DFT results

With GGA-PBEsol, we obtain for Mn3AlB4 in Pmmm (-2% biaxial strain in the (001) plane) an average DOS within approximately ±0.2 eV of the Fermi level of 0.426 states/eV per atom, a spin polarisation near the Fermi level of 6.82 %, a largest on-site spin moment of 1.549 Bohr magnetons, a MCA energy (positive for easy-axis anisotropy) of 0.017 meV atom⁻¹, a magnetocrystalline anisotropy energy density (positive for an easy axis) of 0.335 MJ/m³ and a M_orb for the most magnetic atomic species of -0.004 Bohr magnetons. With HSE06, we obtain for Pd6Pt in C2/m an average DOS within approximately ±0.2 eV of the Fermi level of 1.266 states/eV per atom. With r²SCAN, we obtain for Mn6NiBi2 in P-62m an average DOS within approximately ±0.2 eV of the Fermi level of 0.252 states/eV per atom and a largest on-site spin moment of 4.129 Bohr magnetons. Calculations on Ti₅Mg₄ in I4/mmm, tetragonal with r²SCAN yield an average DOS within approximately ±0.2 eV of the Fermi level of 0.739 states/eV per atom, a spin polarisation near the Fermi level of -10.57 % and a largest on-site spin moment of 1.075 Bohr magnetons.